compound & space group & case & method & remark & result & measured \\
\hline
C$_{18}$H$_4$I$_4$N$_4$S$_4$ & P-1 & at 6 GPa & r²SCAN+rVV10 & doubtful & m$_e$* 0.70 mₑ & - \\
Fe2PdNi5 & Pbam & +0.5% biaxial strain in the (001) plane & DFT (PBEsol) & - & density of states within about 0.4 eV of the Fermi energy 0.884 states/eV per atom; near-E$_F$ spin polarization -63.23 %; largest single-site spin moment (m$_{max}$) 2.923 μB; energy relative to the unstrained structure 0.354 meV/atom; mean biaxial stress (tension positive) 1.239 GPa & - \\
HgSnSeTe & P6$_3$mc & at 4.5 GPa & r²SCAN+rVV10 & - & cell parameter a 4.059 Å; c-axis lattice parameter 16.16 Å; D$_{calc}$ 7.572 g/cm³; mean distance to the closest neighbouring atom 2.691 Å; shortest Hg–neighbor distance in the first coordination shell 2.607 Å; longest center-to-vertex distance in the Hg coordination polyhedron 2.698 Å & - \\
orpiment (diarsenic trisulfide) & - & biaxial ε$_∥$ = -2%, (010) plane & r²SCAN0 & - & computed bandgap 3.51 eV & unstrained As2S3 (monoclinic, P21/c): band gap 2.5 eV \\